Within r2SCAN, Ti₃Cu₄ (I4/mmm) is found to have a Fermi-level density of states of 0.35 per eV per atom.

Within r2SCAN, YScIr (P-62m) is found to have a Fermi-level density of states of 1.30 per eV per atom.

Within r2SCAN+rVV10, AgScTe₃ (P2₁/m) is found to have a Fermi-level density of states of 0.084 per eV per atom.

LiSr₂RuO₆ (P2₁/c) was studied in r2SCAN, where its Fermi-level density of states equals 0.38 per eV per atom.

famatinite Cu₃SbS₄ was studied in r2SCAN, where its Fermi-level density of states equals 0.13 per eV per atom.

Within r2SCAN, Mg₃Ga₄Ge₂ (P-62m) is found to have a Fermi-level density of states of 0.33 per eV per atom.

Within r2SCAN, CaMg₅Sn₆ (C2/m) is found to have a Fermi-level density of states of 0.26 per eV per atom.

Within r2SCAN, Sc6Ga5Sb (Cmmm) is found to have a Fermi-level density of states of 0.65 per eV per atom.

Pd₃AuB (C2/m) was studied in r2SCAN, where its Fermi-level density of states equals 0.32 per eV per atom.

YRuIn₂ (Cmcm) was studied in r2SCAN, where its Fermi-level density of states equals 0.45 per eV per atom.

Sr₂IrP (P2₁/m) was studied in r2SCAN+rVV10, where its Fermi-level density of states equals 0.28 per eV per atom.

Within r2SCAN+rVV10, BaAuP (Cmcm) is found to have a Fermi-level density of states of 0.009 per eV per atom.

La₃GeS₂ (P-3m1) was studied in r2SCAN+rVV10, where its Fermi-level density of states equals 0.40 per eV per atom.

Within r2SCAN, Ba4IrGa3 (Pmm2) is found to have a Fermi-level density of states of 0.79 per eV per atom.

YAgGa₂Al (I-4m2) was studied in r2SCAN, where its Fermi-level density of states equals 0.19 per eV per atom.

SrPdBi (P6₃/mmc) was studied in r2SCAN+rVV10, where its Fermi-level density of states equals 0.90 per eV per atom.

CaPd6In (P-6m2) was studied in r2SCAN, where its Fermi-level density of states equals 0.67 per eV per atom.

Within r2SCAN, CaCrFeP₂ (I-4m2) is found to have a Fermi-level density of states of 0.21 per eV per atom.

PdVTe₆ (P-1) was studied in r2SCAN+rVV10, where its Fermi-level density of states equals 0.41 per eV per atom.

Within r2SCAN, SrCaAu2Ge2 (P-3m1) is found to have a Fermi-level density of states of 0.33 per eV per atom.

Within r2SCAN, Ba₂AuZnGe₂ (P-6m2) is found to have a Fermi-level density of states of 0.53 per eV per atom.

Hf₃Ru₂Pt (P4/mmm) was studied in r2SCAN, where its Fermi-level density of states equals 0.58 per eV per atom.

CeMg2Rh3 (P-3m1) was studied in r2SCAN, where its Fermi-level density of states equals 0.34 per eV per atom.

Within r2SCAN, MgIr₂Zn₃Si₂ (P3m1) is found to have a Fermi-level density of states of 0.16 per eV per atom.